Simulation summary

crystal & space group & method & result \\
\hline
orthorhombic Cd2PdLa & Cmcm, orthorhombic & r2SCAN & absorption of a small sphere in water (400 to 700 nm) 16 μm²/μm³; absorption of a small sphere in water (700 to 1350 nm) 6.1 μm²/μm³ \\
cubic double perovskite WCdSr2O6 & Fm-3m, cubic & r2SCAN & electrons per atom (filled shells, Cd 4d) 9.9; band centre from the valence band top (filled shells, Cd 4d) -6.08 eV; electrons per atom (filled shells, W 5d) 3.0; band centre from the valence band top (filled shells, W 5d) -4.42 eV; electrons per atom (filled shells, O 2p) 5.1; band centre from the valence band top (filled shells, O 2p) -2.27 eV \\